First-principles data

crystal, system, method, remark, result
β-Al0.25In0.25Ga1.5O3/β-Ga2O3 heterojunction on a (001) β-Al0.25Ga1.75O3 substrate, -, a dielectric-dependent hybrid + spin-orbit coupling, this method failed a lab check: barrier for holes, hole barrier from β-Al0.25In0.25Ga1.5O3 into β-Ga2O3 0.008 eV
"crystalline HfNbN2/alumina stack, with 7 O/nm² at the interface", -, r2SCAN with HSE06 band edges, a learned potential made the glass; doubtful, Schottky barrier to the valence band 3.119 eV
R-3m SmSI(0001) on P-4m2 Ga2AsP(100) [zincblende (110)], -, r2SCAN+rVV10, -, work of separation W_sep 0.21 J m-2; smallest cross-interface atomic separation 3.68 Å; interfacial dipole -0.30 eV
"cubic silicon (100) on chalcopyrite magnesium germanium phosphide (001), coincidence cell 3", -, r2SCAN+rVV10 with dielectric-dependent hybrid r2SCAN band edges, this method missed its lab check, hole barrier from Si into MgGeP2 0.25 eV; electron barrier from MgGeP2 into Si -0.90 eV
MgCu2-type YPt2 (110)/orthorhombic yttrium orthoaluminate (001) stack, -, r2SCAN+rVV10 with HSE06 band edges, this method failed a lab check: a barrier's change between two metals on one substrate, Schottky barrier to the conduction band 2.91 eV; Schottky barrier to the valence band 4.45 eV
Pm-3m VTc(110) on I41/amd WB(112), -, r2SCAN+rVV10, -, work of separation W_sep 5.51 J m-2; smallest cross-interface atomic separation 2.19 Å; Φ(VTc) − Φ(WB) -0.07 eV
barium titanate/SrZrxSn1−xO3 (x = 0.25) heterojunction on a (001) BaTiO3 substrate, -, a dielectric-dependent hybrid + spin-orbit coupling, this method failed a lab check: barrier for electrons, electron barrier from BaTiO3 into SrZr0.25Sn0.75O3 1.397 eV
MoSSe/gallium germanium telluride bilayer, -, r2SCAN+rVV10, -, Eb 15.03 meV/Å²; interface spacing 3.684 Å; interfacial dipole 0.074 eV
orthorhombic ZrPtGe (001)/rhombohedral indium monoselenide (0001) stack, -, r2SCAN+rVV10 with HSE06 band edges, this method failed a lab check: a barrier's change between two metals on one substrate, Schottky barrier to the conduction band -0.20 eV; Schottky barrier to the valence band 1.32 eV
interfacial Ga_Si in the abrupt model of SiO2 on Si(111), incorporated dose: 0.49x10^14 at/cm2, r²SCAN, a nearly equal site gives another shift; an idealized interface; this method failed its lab check, interfacial segregation energy (Si bulk reference) -0.23 eV
chalcopyrite-type zinc tin antimonide (110) on chalcopyrite silver indium telluride (110), -, r2SCAN+rVV10, not checked against measurements, hole barrier from ZnSnSb2 into AgInTe2 0.44 eV; electron barrier from AgInTe2 into ZnSnSb2 0.11 eV
Te in Pt at 450 K, -, r²SCAN, -, segregation energy at the most favorable site -1.245 eV; volume misfit of the solute atom 6.070 Å³
AuSb on amorphous ZrO2, -, r²SCAN, a learned potential made the glass, metal work function after separation from the dielectric 4.602 eV; W_sep (unrelaxed) 0.299 J m-2
indium phosphide/InAs1−xPx (x = 0.3125) heterojunction on a (001) InAs0.6875P0.3125 substrate, -, HSE06 + spin-orbit coupling, -, electron barrier from InP into InAs0.6875P0.3125 -0.323 eV; hole barrier from InP into InAs0.6875P0.3125 -0.199 eV; calculated bandgap of InP 1.127 eV; calculated bandgap of InAs0.6875P0.3125 0.605 eV
amorphous Al0.6Zr0.4O1.46N0.16 on GaN, -, dielectric-dependent PBE0, a learned potential made the glass, calculated gate dielectric bandgap 5.754 eV
monoclinic zirconia (11-1) on monoclinic magnesium tungstate (11-1), -, r2SCAN+rVV10 with HSE06 band edges, -, hole barrier from ZrO2 into MgWO4 0.87 eV; electron barrier from MgWO4 into ZrO2 1.26 eV